formula  symmetry  system  functional  remark  result
Ca₂HgO₂I₂  #12  -  DFT (LDA)  -  theoretical bandgap 2.34 eV
YPd₂Zn  #51  -  hybrid DFT (HSE06)  doubtful: it includes the strain energy of another functional's geometry  E_f -0.81 eV/atom
AsSnPS6  R3  -  DFT (r2SCAN)  -  atomic volume 20.7 A^3/atom
Y₂S₂Se  #71  -  DFT (PBEsol)  -  average electron effective mass 0.42 mₑ
PdPtCu4Zn6  I4/mmm  -  HISS  -  atomic volume 13.3 A^3/atom
In6GaBi  P4/mmm  +1.5% biaxial strain in the (100) plane  MACE-MPA-0 (machine-learned potential)  -  atomic volume 27.1 A^3/atom
ScIn₃AlN₅  #160  -  hybrid DFT (HSE06)  -  E_f -0.52 eV/atom
GdMnRuSi₂  #119  -  PET-OMat-S (machine-learned potential)  -  atomic volume 16.5 A^3/atom
SrBiSbB2O7  R3  -  hybrid DFT (HSE06)  -  E_f -2.12 eV/atom
La₂AgPb  #225  -  PET-OMAD-S (machine-learned potential)  without LO-TO splitting  top zone-centre optical mode 96 1/cm
rubidium calcium hydride  #221  biaxially strained by +1.6% in the (001) plane  DFT (r2SCAN)  doubtful  average electron effective mass 0.52 mₑ
NbVIr10  C2/m  -  SCAN+rVV10  -  electronic density of states near the Fermi level (within about 0.4 eV) 0.631 states/eV per atom
Au2N2C2SO  Pm  on the lattice of Ag2N2C2SO  rev-vdW-DF2  doubtful  direction-averaged hole mass mh (harmonic mean) 1.416 mₑ
Fe₄ZnGa₃  #166  -1.6% uniaxial strain parallel to [11̄00]  HISS  -  electronic density of states near the Fermi level (within about 0.2 eV) 0.202 states/eV per atom; spin polarisation in the vicinity of the Fermi level -19.37 %; maximum local spin moment 2.730 μB
MnGaAl₃  #74  spin polarization neglected  DFT (LDA)  -  electronic density of states near the Fermi level (within about 0.2 eV) 0.544 states/eV per atom
AgZn₅  #65  -0.75% uniaxial strain parallel to [010]  MACE-MPA-0 (machine-learned potential)  -  strain energy Es 0.158 meV per atom; stress along the uniaxial loading direction (positive for tension) -0.438 GPa
TaAu₅  #123  -  DFT (r2SCAN)  -  E_f -0.05 eV/atom
iron(II) sulfide  #194  -  DFT (r2SCAN)  doubtful: a missing or small moment may come from starting with too little spin, or none  electronic density of states near the Fermi level (within about 0.2 eV) 0.807 states/eV per atom; avg. Fermi velocity vF 2.763 10⁵ m/s
ordered Sr₀.₇₅Ca₀.₂₅O  #221  -  RPA@r2SCAN  -  E_f -3.06 eV/atom
Pt₆FeIr  #164  lattice fixed to that of Rh₆FeIr  PBEsol+DMFT  -  theoretical bandgap 0.00 eV
Na3InCl6  R-3  -  PET-OMAD-S+D3(BJ) (machine-learned potential)  -  lowest zone-centre optic mode frequency (negative when imaginary) 76.45 1/cm
LaOs2Hg2C  P4/mmm  -  DFT (LDA)  -  atomic volume 17.5 A^3/atom
ZnSbAs  #156  biaxially strained by -4.5% in the (0001) plane  PET-OMAD-S (machine-learned potential)  -  atomic volume 20.2 A^3/atom
C₃H₅NSe₂  #2  -  rVV10  -  bulk modulus 10 GPa